AgI3 in R-3m by GFN1-xTB (tight binding) -> lowest optical phonon at the zone centre (negative if imaginary) 52.00 cm⁻¹